DFT results

According to optB88-vdW//rev-vdW-DF2, the carbon-depositing step CNH* → NH* + C* on the (0001) face of cobalt (remark: the same calculation in rev-vdW-DF2 missed its lab check) has an activation energy (Ea) relative to the adsorbed reactant state of 1.27 eV.
According to RPBE on r2SCAN+rVV10 geometries, a short-circuited Pt(001)/PbTiO₃(001)/Pt(001) capacitor with a tetragonal P4mm film (17 cation planes thick, ending in PbO, fcc Pt strained to fit the film, single domain, with Ba in place of all the outermost cations at its top interface, polarized away from the top interface) (remark: the same calculation in HSE06 missed its lab check; an interface reacted) has an electron SBH at the interface on the tail side of the polarization vector of 1.34 eV, an EC − EF at the interface that the polarisation points towards of 0.77 eV, a p-type SBH (polarization away from the interface) of 0.43 eV and a φBp at the interface where P points from the film into the electrode of 0.99 eV.